Computed values

1. the gas-phase dissociation MoCp2(OH)2 → MoCp(OH)2 + Cp: PBE0-D3(BJ)//ωB97X-D3(BJ) (remark: not checked against measurements; a ground state's spin is unsure) dissociation energy at 0 K 2.41 eV
2. monoclinic InGaZnO4 (P2/m), antimony-on-gallium substitution, with its cations ordered, in its lowest form at each charge: DD-r2SCAN (remark: not checked against measurements) lowest principal elastic dipole moment at charge 0 (positive sign: defect expands the lattice) 8.2 eV, intermediate eigenvalue of the elastic dipole tensor in charge state 0 (positive for lattice expansion) 14.8 eV, largest principal value of the elastic dipole tensor in charge state 0 (positive for lattice expansion) 18.6 eV
3. Si dangling bond back-bonded to two Si and one O near the interface of the HfO2/SiO2/Si(001) stack, 0.5 Å into the Si from interface 4, the lower (001) face of Si against SiO2, total charge 0, reaction: Si• + H2 → Si-H + H: r2SCAN+rVV10 (remark: one path at one site in one model; the released atom ends up bonded, not free; the same calculation in HSE06 missed its lab check) EIS − E(DB⁰) − E(H2, gas) -0.28 eV, transition-state energy relative to the isolated neutral dangling bond and gas-phase H2 0.74 eV, reaction energy from isolated reactants to isolated products 1.00 eV
4. rhombohedral Pb2ZrTiO6 (R3m), gallium-on-lead substitution, on the 3a site with 9 O neighbours at a mean 2.77 Å: HSE06 d_min(Ga–O), q = +1 1.88 Å, distance of the Ga atom from the lattice site, charge +1 1.38 Å, d_min(Ga–O), q = -1 2.14 Å, distance of the Ga atom from the lattice site, charge -1 0.26 Å
5. fluorinated rutile SnO2(110), with 9.3 F per nm², reaction Sn* + 4 F* + SiCl4(g) → Sn vacancy + SnF3Cl(g) + SiFCl3(g) at a top Sn atom (originally bonded to 5 O and 1 F), 1.29 nm² cell: rev-vdW-DF2//r2SCAN+rVV10 (remark: r2SCAN+rVV10 missed its lab check on which materials etch; sensitive to the slab's thickness) ΔE_overall per atom removed 3.80 eV
6. amorphous Al2O3 with 7.2 OH per nm², reaction Mo(CO)6 → Mo(CO)5* + CO at a full inhibitor layer of acetic acid (bound by AcOH + OH* → C2H3O2* + H2O; 5.4 per nm²), 1.11 nm² cell, gas at 10 Pa: transition-state theory on r2SCAN+rVV10 (remark: not checked against measurements; a surface atom is drawn up, over an unknown barrier; an unconfirmed saddle; one patch of a glass that a learned potential made; the reference layer relaxed to a lower form; the slab has a lower form; with estimated vibrations) log10 of the site-normalized net reaction rate in s⁻¹ at 150 °C, with competing channels neglected -24.7, log10 of the site-normalized net reaction rate in s⁻¹ at 250 °C, with competing channels neglected -19.9, log10 of the site-normalized net reaction rate in s⁻¹ at 350 °C, with competing channels neglected -16.6
7. amorphous multicomponent oxide with In, Ga and Zn cations in a mole ratio of 5:1:6, Zn atom (bonded to 4 O at 1.89 to 2.07 Å), defect-free, quenched sample 2: r²SCAN (remark: such values missed their lab check; a learned potential made the glass) C_Q(⁶⁷Zn) 34.2 MHz, quadrupole asymmetry parameter η 0.67
8. missing oxygen atom in amorphous In-Ga-Zn oxide with In, Ga and Zn in the atomic ratio 1:4:1, 174-atom sample no. 5: DD-PBE0 + transition-state theory with r2SCAN prefactors (remark: a learned potential made the glass; not checked against measurements; the highest saddle's energy is only estimated) log D (base 10, D in cm²/s) for the +2 charge state at 100 °C -22.4, log D (base 10, D in cm²/s) for the +2 charge state at 200 °C -17.7, log D (base 10, D in cm²/s) for the +2 charge state at 300 °C -14.7, log D (base 10, D in cm²/s) for the +2 charge state at 400 °C -12.7
9. AlCl3 adsorbed on a bare AlN(10-10) slab, coverage 1.08 per nm², intact: RPBE-D3//r2SCAN+rVV10 (remark: not checked against measurements; counts from the monomer, though the vapour can be largely dimers; at best metastable, as a reacted form is lower in r2SCAN+rVV10) energy of adsorption, negative when adsorption is favorable -3.90 eV
10. otherwise H-covered 4H-SiC(11-20), reaction NH2* → NH* + H* (decomposition of an adsorbed fragment; the group's H moves to a surface C atom that is bonded to its site) at two bonded surface atoms (Si-NH2 and bare C), 1.07 nm² cell: ωB97M-V//r2SCAN+rVV10 with a CCSD(T) cluster correction (remark: not checked against measurements) E_rxn 0.38 eV
11. originally adsorbate-free β-Si3N4(10-10) following uptake of 13.6 Cl atoms nm⁻², 1.32 nm² cell: r2SCAN+rVV10 (remark: a rebuilt layer, which a real surface needn't reach) VBM of the upper half of the slab vs. vacuum -5.47 eV, CBM of the slab's upper half vs. vacuum -4.95 eV
12. free-standing (111) slab of monoclinic (P21/c) ZrO2 with 5 cation layers, with 6 H2O taken up on each face per 49 Å² cell: r2SCAN+rVV10 (remark: the same calculation in HSE06 missed its lab check; some molecules are loosely bound and turn easily; sensitive to the arrangement of H; the k-mesh can miss a band edge) ionization energy (IE) from the bulk VBM to the mean vacuum level of the two faces 6.19 eV
13. amorphous SiBCN containing 8 atomic percent hydrogen (modeled as Si28B24N54C8H10), reaction B-C + HF → B-F + H-C of one molecule with one B-C bond, at one 1.64 Å bond picked for a low product, with the attacked B bonded to 1 N and 2 C, and the leaving C to 2 B and 2 Si at angles of 91°, 117° and 121° to the bond: PBE0-D3(BJ) on r2SCAN+rVV10 geometries (remark: the glass is a bond-switching model; this glass's gap and easiest reactions may be those of defects; the molecule splits at another bond first) computed HOMO–LUMO gap of the product cell at Γ 3.76 eV
14. H-terminated Si0.5Ge0.5(100)-(2×1) (one H per dimer atom), reaction Si-H* + BCl3 → Si-Cl* + BHCl2, 1.22 nm² cell, gas at 10 Pa: transition-state theory on rev-vdW-DF2//r2SCAN+rVV10 (remark: this method missed its lab check on sticking probabilities; one random arrangement of the alloy; with estimated vibrations) log10 of the site-normalized net reaction rate in s⁻¹ at 150 °C, with competing channels neglected -3.8, log10 of the site-normalized net reaction rate in s⁻¹ at 250 °C, with competing channels neglected -3.0, log10 of the site-normalized net reaction rate in s⁻¹ at 350 °C, with competing channels neglected -2.5, log10 of the site-normalized net reaction rate in s⁻¹ at 450 °C, with competing channels neglected -2.0
15. fluorite CaF2, hydrogen–oxygen defect pair (H(i)–O(F)), charge 0: r²SCAN F Bader charge (one atom, 4.6 Å from the defect center) -0.84 e
16. heavily doped InGaZnO4 (R3m) in which 1.4×10²¹ tin atoms per cm³ replace 11.1% of the gallium atoms, crystal with Ga and Zn in separate layers, periodic array of neutral dopants, at the undoped r2SCAN lattice, no spin-orbit coupling: LAK on r2SCAN geometries (remark: not checked against measurements) VBM energy of the doped crystal relative to the pristine VBM, after alignment at the host cores -0.038 eV, spectral weight retained by the valence band edge 97 %, Sn character of the VBM 0.1 %, energy shift of the bottom of the conduction band on doping, with the cores of the host atoms lined up -0.166 eV, unfolded spectral weight of the conduction band minimum 98 %, proportion of the CBM wavefunction residing on Sn 5.3 %
17. gaseous BCl2(OH2)⁻, singlet, in loosely held pieces, anion of: aquadichloroboron: ωB97X-D3(BJ) zero point energy (ZPE) 0.733 eV, smallest harmonic wavenumber 32 cm-1, largest harmonic wavenumber 3888 cm-1
18. cyclo[C(CH2CH3)CH2CH2CH2CH] adsorbed on Ir(111): optB88-vdW//rev-vdW-DF2 (remark: the same calculation in rev-vdW-DF2 missed its lab check) Ead (negative = bound) -1.48 eV, E_form using CH4 gas and H2 gas as references 4.40 eV
19. wurtzite ZnO (P63mc), In on Zn's site next to a vacancy of Zn, charge 0, spin 1/2, about C1 symmetry, nucleus: Zn with 4 O at 1.96 to 1.98 Å, 4.8 Å from the atom with the most spin: PBEsol on HSE06 geometries (remark: the isotropic part lacks core polarization) isotropic part of the zinc-67 hyperfine coupling -2.88 MHz, axial hyperfine parameter b(⁶⁷Zn) (where A∥ = a + 2b) 0.44 MHz
20. beta-Ga2O3, iron-on-gallium substitution, charge 0, spin 5/2, on the Ga site with 6 O at a mean 2.00 Å, about Cs symmetry, nucleus: Fe with 6 O at 1.96 to 2.12 Å, part of the defect and with the most spin: HSE06 site spin magnetisation (Voronoi-cell integration) 4.311 electrons, net s-electron spin within the atom's projector augmented-wave sphere 0.013 electrons, atomic p spin population ρp (PAW sphere) 0.021 electrons, d-orbital spin population in the atom's PAW sphere 4.239 electrons
21. lone copper adatom on suspended monolayer 1H-WS2 with a tungsten monovacancy: HSE06+rVV10 on r2SCAN+rVV10 geometries (remark: not checked against measurements; leaving the opening costs more) energy barrier for passing through the monolayer from the landing site 0.06 eV
22. free-standing (-111) slab of monoclinic (P21/c) HfO2 with 6 cation layers, bare, doped with 2 N for O and 1 O vacancy per 44 Å² cell, dopants in the outermost cation layer: LDA on r2SCAN+rVV10 geometries (remark: not checked against measurements) energy of solution of nitrogen from NH3, releasing H2O 2.724 eV per N, Δ(E_vac,near − E_vac,far) on doping (faces near to and far from the dopants) -0.36 eV
23. the reaction SiClI3* → SiI3* + Cl* on Si-terminated TiSi(210) (axes b < c < a): harmonic transition-state theory on r2SCAN+rVV10//rev-vdW-DF2 (remark: the same calculation in rev-vdW-DF2 missed its lab check on barriers; an adsorbate has partly split; an earlier saddle may be higher; it probably has a faster way to split; no saddle was found on the path) log10 of the forward rate coefficient in s⁻¹ at 200 °C 11.3, log10 of the forward rate coefficient in s⁻¹ at 300 °C 11.7, log10 of the forward rate coefficient in s⁻¹ at 400 °C 12.0, common logarithm of the rate constant of the back reaction in s⁻¹ per site, at 300 °C and unit coverages 6.4
24. Mn at the Cu(111)/3C-SiC(111) coincidence interface with Si-terminated SiC, substituting on the most compressed Cu site, one solute atom per 0.72 nm², matched at 13:9 surface cells, rotated by 13.9°, SiC strained by -1.4% and -1.4%: r²SCAN (remark: not checked against measurements; an idealized interface, with no sites tried inside the SiC) E_seg vs. substitutional solute in bulk Cu (E_seg < 0: segregation favored) 0.03 eV